DFT results

r²SCAN+rVV10 predicts that LiAgO2 [I4122] has a density of 5.34 g/cm³, an energy above competing phases of 27 meV/atom and a cohesive energy of 3.51 eV/atom. r²SCAN predicts that Be3Sb2O6 [I-43m] has a density of 4.70 g/cm³, an energy above competing phases of 90 meV/atom and a cohesive energy of 5.22 eV/atom. r²SCAN+rVV10 gives AgRb2SbCl6 [No. 14] a density of 3.59 g/cm³, an energy above competing phases of 17 meV/atom and a cohesive energy of 3.07 eV/atom. r²SCAN+rVV10 gives Ru2NaKAs2 [No. 99] a density of 5.39 g/cm³, an energy above competing phases of 12 meV/atom, a cohesive energy of 4.04 eV/atom and a states at Fermi level of 0.24 per eV per atom. r²SCAN+rVV10 gives VO5As [No. 5] a density of 4.26 g/cm³, an energy above competing phases of 12 meV/atom and a cohesive energy of 5.07 eV/atom. r²SCAN+rVV10 predicts that Zn2GeSe4 [No. 82] has a density of 5.26 g/cm³ and a cohesive energy of 3.20 eV/atom. r²SCAN predicts that Mg2Ni3Si [R-3m] has a density of 5.41 g/cm³, an energy above competing phases of -35 meV/atom, a cohesive energy of 4.12 eV/atom and a states at Fermi level of 0.37 per eV per atom. r²SCAN predicts that PtLa [No. 63] has a density of 10.96 g/cm³, an energy above competing phases of -78 meV/atom, a cohesive energy of 6.08 eV/atom and a states at Fermi level of 0.74 per eV per atom. r²SCAN predicts that MgAl2Se4 [R-3m] has a density of 3.79 g/cm³, an energy above competing phases of 29 meV/atom and a cohesive energy of 3.85 eV/atom. r²SCAN+rVV10 gives GaCaSiH [No. 156] a density of 3.43 g/cm³, an energy above competing phases of 14 meV/atom and a cohesive energy of 3.58 eV/atom. In the lab, CdI2O6 (phase not stated) shows a density of 6.43 g/cm³ (298 K). r²SCAN+rVV10 gives CdI2O6 [No. 41] a density of 5.99 g/cm³, an energy above competing phases of 8 meV/atom and a cohesive energy of 3.02 eV/atom. r²SCAN gives LiMgHfPd [P4/nmm] a density of 7.37 g/cm³, an energy above competing phases of 52 meV/atom, a cohesive energy of 3.83 eV/atom and a states at Fermi level of 0.40 per eV per atom. In experiments on MgO2H2 (P-3m1), the density is 2.36 g/cm³ (brucite) and the cohesive energy is 2005.9 kJ/mol, or 4.1579 eV per atom (298.15 K, atomisation enthalpy at 298 K). r²SCAN predicts that brucite (MgO2H2) has a density of 2.42 g/cm³ and a cohesive energy of 4.28 eV/atom. r²SCAN predicts that Sn(SO3)(SO4) [P3] has a density of 3.43 g/cm³ and a cohesive energy of 4.31 eV/atom. GGA-PBE predicts that Ca4BaSb3 [No. 162] has a density of 3.81 g/cm³, an energy above competing phases of 16 meV/atom and a cohesive energy of 3.20 eV/atom. When Ti2N (P42/mnm) is measured, the density is 4.913 g/cm³ (X-ray density). r²SCAN predicts that delta′-Ti2N [No. 141] has a density of 4.83 g/cm³, an energy above competing phases of 16 meV/atom, a cohesive energy of 6.16 eV/atom and a states at Fermi level of 0.41 per eV per atom.